palladium ditelluride in P-3m1, -1.5% strain applied along the [0001] axis by r²SCAN → lowest q = 0 optical phonon frequency ν$_{opt}$ (minus sign if imaginary) 74.43 1/cm
AgSb2 in P-3m1 by r²SCAN → ρλ product along [001] 12.36 10⁻¹⁶ Ω m²